At the HSE06 ΔSCF on r²SCAN+rVV10 geometries level, a C atom (bonded to 3 H and N; one of 8 alike) of intact adsorbed Hf(NMe2)4 on amorphous Si$_{3}$N$_{4}$ (F: 4.3 nm⁻², NH: 4.3 nm⁻²) (areal coverage of 0.86 per square nanometer) (remark: not checked against measurements; one small patch, and a learned potential made the glass; the surface is metastable, as it has a lower form) shows a C 1s CLS referenced to C bonded to 3 H and N in free Hf(NMe2)4, average of 8 like atoms of -0.12 eV.

According to PBEsol ΔSCF on r²SCAN+rVV10 geometries, a C atom (bonded to 3 H and N; one of 2 alike) of intact adsorbed SiMe3(NMe2) on bare anatase TiO2(101) (coverage 0.86 per nm²) (remark: not checked against measurements) has a XPS chemical shift of C 1s with respect to C bonded to 3 H and one N in gaseous (dimethylamino)trimethylsilane of -0.64 eV.

According to r²SCAN ΔSCF on r²SCAN+rVV10 geometries, a C atom (in a molecule with no bond to the surface; bonded to 2 H, O and C) of intact adsorbed BuOH on hydroxylated α-Al2O3(0001), with 15.3 bridging OH per nm² (coverage 0.73 per nm²) (remark: not checked against measurements) has a core-level C 1s binding-energy shift (relative to C bonded to 2 H, O and C in gaseous BuOH) of -1.05 eV, an initial-state part of the C 1s shift (relative to C bonded to 2 H, O and C in gaseous BuOH) of -0.17 eV and a final-state (screening) part of the C 1s shift (relative to C bonded to 2 H, O and C in gaseous BuOH) of -0.88 eV.

At the HSE06 ΔSCF on r²SCAN+rVV10 geometries level, a C atom (in C9H22N3, which has no bond to the surface; bonded to 3 H and C; one of 4 alike) of reacted N,N'-diisopropyl-N'',N''-dimethylguanidine (turned into C9H22N3 (with H from the slab, with no bond to the surface)) on α-cristobalite SiO$_{2}$(101) with 4.9 Q³ silanols/nm² (areal coverage of 0.61 per square nanometer) (remark: not checked against measurements; other products may be lower) shows a core-level C 1s binding-energy shift (relative to C bonded to 3 H and C in gaseous Hguan, a mean over 4 such atoms) of 0.65 eV.

According to PBEsol ΔSCF on r²SCAN+rVV10 geometries, a C atom (in C7H11NZr; bonded to 3 H and N; one of 2 alike) of the adsorbed product of the step O-H* + O-Zr(C5H5)(NMe2)2* → (O)2Zr(C5H5)(NMe2)* + HNMe2 (earlier: ZrCp(NMe2)3 binds at O-H and loses NMe2 as HNMe2) on am-InGaZnO$_{4}$ with a surface OH concentration of 6.9 per nm² (areal coverage of 0.86 per square nanometer) (remark: not checked against measurements; one small patch, and a learned potential made the glass; the surface is metastable, as it has a lower form; the product may have lower forms) has a C 1s core-level shift relative to C bonded to 3 H and N in gas-phase ZrCp(NMe2)3 of -0.12 eV.

At the r²SCAN ΔSCF on r²SCAN+rVV10 geometries level, a C atom (in C3H9Si; bonded to 3 H and Si; C-Si 1.88 Å) of the adsorbed product of the step SiMe3(NMe2) → SiMe3* + NMe2* on bare bixbyite In2O3(111) (coverage 0.56 per nm²) (remark: not checked against measurements; the product may have lower forms) shows a XPS chemical shift of C 1s with respect to C bonded to 3 H and one Si in gaseous (dimethylamino)trimethylsilane of -0.12 eV.

According to PBEsol ΔSCF on r²SCAN+rVV10 geometries, a C atom (bonded to H and 2 C, and to Ru of the surface; one of 2 alike) of intact adsorbed HfCp2Me2 on Ru(0001) (clean surface) (areal coverage of 0.99 per square nanometer) (remark: not checked against measurements; partly dissociated, with a bond stretched by over 18%) has a core-level C 1s binding-energy shift (relative to C bonded to H, 2 C and Hf in gaseous HfCp2Me2, after adding the adsorbate-free surface's work function) of -0.87 eV.

According to HSE06 ΔSCF on r²SCAN+rVV10 geometries, a C atom (in C5H7O2, which has no bond to the surface; bonded to H and 2 C) of reacted acetylacetone (enol) (split into C5H7O2 (with no bond to the surface) and H (on N)) on AlN(10$\bar{1}$0) fully covered with Al-NH$_{2}$ and N-H groups (one NH$_{2}$ per top Al, one H per top N) (areal coverage of 1.08 per square nanometer) (remark: not checked against measurements; other products may be lower) has a ΔBE(C 1s) vs. C bonded to H and 2 C in Hacac(g) of -2.14 eV.

According to PBEsol ΔSCF on r²SCAN+rVV10 geometries, a C atom (in CH3; bonded to 3 H, and to Si of the surface) of reacted AlMe2Cl (split into CH3AlBrCl (with Br from the slab, with no bond to the surface) and CH3 (on Si)) on Si(100)-(2×1), with one Br on each dimer atom (coverage 0.85 per nm²) (remark: not checked against measurements; other products may be lower) has a C 1s core-electron binding energy shift (ΔCEBE) relative to C attached to 3 H and Al in an isolated (CH3)2AlCl molecule of -1.39 eV.

At the HSE06 ΔSCF on r²SCAN+rVV10 geometries level, a C atom (in C4F5; bonded to 2 F and C; C-F 1.32 Å, C-C 1.33 Å) of reacted hexafluorobutadiene (split into C4F5 (on O) and F (on Hf)) on amine-functionalized monoclinic HfO$_{2}$(001) bearing 3.8 bridging NH$_{2}$ and 3.8 bridging OH groups per square nanometer (areal coverage of 0.95 per square nanometer) (remark: not checked against measurements; the surface is metastable, as it has a lower form; other products may be lower; less sure, as electrons probably drifted into a level that the hole pulls down) shows a ΔBE(C 1s) vs. C bonded to 2 F and C in C$_{4}$F$_{6}$(g) of -2.09 eV.

At the r²SCAN ΔSCF on r²SCAN+rVV10 geometries level, a C atom (bonded to 3 H and N; one of 6 alike) of intact adsorbed ZrCp(NMe2)3 on W(110) (clean surface) (areal coverage of 0.88 per square nanometer) (remark: not checked against measurements; partly dissociated, with a bond stretched by over 18%) shows a C 1s XPS chemical shift vs. C bonded to 3 H and N in gas-phase CpZr[N(CH3)2]3 (adsorbate-free surface work function added) of -0.32 eV, an initial-state part of the C 1s shift (relative to C bonded to 3 H and N in gaseous ZrCp(NMe2)3, after adding the adsorbate-free surface's work function) of 1.95 eV and a final-state (screening) part of the C 1s shift (relative to C bonded to 3 H and N in gaseous ZrCp(NMe2)3, after adding the adsorbate-free surface's work function) of -2.27 eV.

According to r²SCAN ΔSCF on r²SCAN+rVV10 geometries, a C atom (in C2H6Ga; bonded to 3 H and Ga; one of 2 alike) of the adsorbed product of the step GaMe3 → GaMe2* + Me* on pristine TiN (100) facet (areal coverage of 0.86 per square nanometer) (remark: not checked against measurements; the program warned about the relaxation's electronic state; the product may have lower forms) has an E$_{B}$(C 1s) + Φ(adsorbate-free surface) − E$_{B}$(C 1s, C bonded to 3 H and Ga in gas-phase GaMe3) of -2.79 eV, an initial-state part of the C 1s shift (relative to C bonded to 3 H and Ga in gaseous GaMe3, after adding the adsorbate-free surface's work function) of -0.43 eV and a final-state (screening) part of the C 1s shift (relative to C bonded to 3 H and Ga in gaseous GaMe3, after adding the adsorbate-free surface's work function) of -2.36 eV.

According to HSE06 ΔSCF on r²SCAN+rVV10 geometries, a C atom (bonded to 3 H and C; one of 2 alike) of intact adsorbed acetylacetone (enol) on pristine GaN (10$\bar{1}$0) facet (areal coverage of 1.01 per square nanometer) (remark: not checked against measurements; at best metastable, as a reacted form is lower) has a C 1s core-level shift relative to C bonded to 3 H and C in gas-phase Hacac, averaged over 2 such atoms of -1.54 eV.

According to PBEsol ΔSCF on r²SCAN+rVV10 geometries, a C atom (bonded to 3 H and C; one of 6 alike) of intact adsorbed SiH2(NHtBu)2 on pristine (010) facet of Pnma NiSi (smallest lattice constant b) (areal coverage of 0.44 per square nanometer) (remark: not checked against measurements; the thin slab distorts; the surface is metastable, as it has a lower form; the hole is probably overscreened in this small cell) has a core-level C 1s binding-energy shift (relative to C bonded to 3 H and C in gaseous SiH2(NHtBu)2, after adding the adsorbate-free surface's work function) of 0.10 eV.

According to RPBE ΔSCF on r²SCAN+rVV10 geometries, a C atom (bonded to 3 H and N; one of 8 alike) of intact adsorbed Hf(NMe2)4 on clean C54-TiSi$_{2}$(001) (areal coverage of 0.64 per square nanometer) (remark: not checked against measurements; the thin slab distorts; the surface is metastable, as it has a lower form) has a core-level C 1s binding-energy shift (relative to C bonded to 3 H and N in gaseous Hf(NMe2)4, a mean over 8 such atoms, after adding the adsorbate-free surface's work function) of -1.66 eV.

At the r²SCAN ΔSCF on r²SCAN+rVV10 geometries level, a C atom (in C13H17HfO; bonded to H, 2 C and Hf; one of 8 alike) of reacted Hf(MeCp)2Me(OMe) (split into C13H17HfO (on Mo and O) and CH3 (on Mo)) on Mo(110), with half a layer of O in threefold hollows (2×1) (coverage 0.55 per nm²) (remark: not checked against measurements; other products may be lower) shows a core-level C 1s binding-energy shift (relative to C bonded to H, 2 C and Hf in gaseous Hf(MeCp)2Me(OMe), a mean over 8 such atoms, after adding the adsorbate-free surface's work function) of -0.15 eV, an initial-state part of the C 1s shift (relative to C bonded to H, 2 C and Hf in gaseous Hf(MeCp)2Me(OMe), a mean over 8 such atoms, after adding the adsorbate-free surface's work function) of 1.54 eV and a final-state (screening) part of the C 1s shift (relative to C bonded to H, 2 C and Hf in gaseous Hf(MeCp)2Me(OMe), a mean over 8 such atoms, after adding the adsorbate-free surface's work function) of -1.69 eV.

At the r²SCAN ΔSCF level, an As–C defect pair (As$_\text{Si}$–C$_\text{Si}$) in 4H-SiC (4H polytype, charge +1, on the Si site with 4 C at 1.88 to 1.89 Å, atom: C with 4 C at 1.67 to 1.68 Å, part of the defect) (remark: such values missed their lab check) shows a C 1s XPS chemical shift vs. the mean of all carbon sites in the defect-free crystal of 3.90 eV, an initial-state component of the C 1s XPS chemical shift, referenced to the mean of all carbon sites in the defect-free crystal of 4.09 eV and a final-state contribution to the C 1s core-level shift relative to the average over C sites in the perfect crystal of -0.19 eV.

At the RPBE ΔSCF on r²SCAN+rVV10 geometries level, a C atom (in CH3; bonded to 3 H, and to 3 Cu of the surface) of the adsorbed product of the step InMe3 → InMe2* + Me* on Cu(111) (clean surface) (areal coverage of 1.14 per square nanometer) (remark: not checked against measurements; the product may have lower forms) shows a work-function-corrected C 1s BE shift (adsorbate-free surface Φ added) relative to C coordinated to 3 H and one In in trimethylindium (TMI) vapor of -1.02 eV.

According to RPBE ΔSCF on r²SCAN+rVV10 geometries, a C atom (bonded to 3 F and C; one of 2 alike) of intact adsorbed hexafluoroacetylacetone (enol) on pristine NiAl (110) facet (areal coverage of 1.08 per square nanometer) (remark: not checked against measurements) has a core-level C 1s binding-energy shift (relative to C bonded to 3 F and C in gaseous Hhfac, a mean over 2 such atoms, after adding the adsorbate-free surface's work function) of -2.56 eV.

At the r²SCAN ΔSCF on r²SCAN+rVV10 geometries level, a C atom (bonded to 3 H and C; one of 4 alike) of intact adsorbed Si(OEt)4 on hydroxylated ($\bar{1}$11) face of monoclinic-phase ZrO$_{2}$ bearing 4.5 bridging OH groups per square nanometer (areal coverage of 0.75 per square nanometer) (remark: not checked against measurements; a bond of the surface opens) shows a C 1s chemical shift with respect to C bonded to 3 H and C in tetraethoxysilane vapor of -0.46 eV, an initial-state part of the C 1s shift (relative to C bonded to 3 H and C in gaseous Si(OEt)4) of 0.54 eV and a final-state (screening) part of the C 1s shift (relative to C bonded to 3 H and C in gaseous Si(OEt)4) of -1.00 eV.

At the PBEsol ΔSCF on r²SCAN+rVV10 geometries level, a C atom (in C2H6Ga; bonded to 3 H and Ga; one of 2 alike) of reacted GaMe3 (split into C2H6ClGa (with Cl from the slab, on Cl) and CH3 (on Ge)) on Cl:Si$_{0.5}$Ge$_{0.5}$(100)-(2×1) with both atoms of every dimer singly Cl-terminated (areal coverage of 0.82 per square nanometer) (remark: not checked against measurements; one random arrangement of the alloy; other products may be lower) shows an E$_{B}$(C 1s) − E$_{B}$(C 1s, C bonded to 3 H and Ga in gas-phase GaMe3) of -0.55 eV.

According to PBEsol ΔSCF on r²SCAN+rVV10 geometries, a C atom (bonded to H, O and 2 C) of intact adsorbed iPrOH on Pt(111) (clean surface) (areal coverage of 0.94 per square nanometer) (remark: not checked against measurements) has a core-level C 1s binding-energy shift (relative to C bonded to H, O and 2 C in gaseous iPrOH, after adding the adsorbate-free surface's work function) of -0.80 eV.

According to HSE06 ΔSCF on r²SCAN+rVV10 geometries, a C atom (in C3H7Cl2Si; bonded to 2 H and 2 C) of reacted Si(nPr)Cl3 (split into C3H7Cl2Si (on Cu and O) and Cl (on Cu)) on pristine Cu$_{2}$O (111) facet (areal coverage of 0.81 per square nanometer) (remark: not checked against measurements; another termination may be more stable; the surface is metastable, as it has a lower form; includes a rearrangement of the slab; other products may be lower) has a core-level C 1s binding-energy shift (relative to C bonded to 2 H and 2 C in gaseous Si(nPr)Cl3) of -0.58 eV.

At the RPBE ΔSCF on r²SCAN+rVV10 geometries level, a C atom (bonded to H and 2 C, and to Ir of the surface; one of 2 alike) of intact adsorbed Pt(MeCp)Me3 on bare Ir(111) (coverage 0.98 per nm²) (remark: not checked against measurements) shows a core-level C 1s binding-energy shift (relative to C bonded to H, 2 C and Pt in gaseous Pt(MeCp)Me3, a mean over 2 such atoms, after adding the adsorbate-free surface's work function) of -0.77 eV.